Simulation summary

compound	symmetry	case	method	strain energy [meV atom⁻¹]	mean in-plane stress (negative in compression) [GPa]
L12 Pd3Au	Pm-3m	+1% (110) biaxial strain	EAM (force field)	2.101	2.190